First-principles data

At the PBEsol on HSE06 geometries level, a Li substitutional on Zn (Li_Zn) in InGaZnO4 (P2/m) (Ga and Zn ordered in rows, charge +1, spin 1, about C1 symmetry) shows a combined contribution of all gallium atoms to the net spin magnetisation of -0.03 electrons, a combined contribution of all indium atoms to the net spin magnetisation of 0.00 electrons, a combined contribution of all lithium atoms to the net spin magnetisation of -0.01 electrons, a combined contribution of all oxygen atoms to the net spin magnetisation of 1.91 electrons and a combined contribution of all zinc atoms to the net spin magnetisation of 0.12 electrons.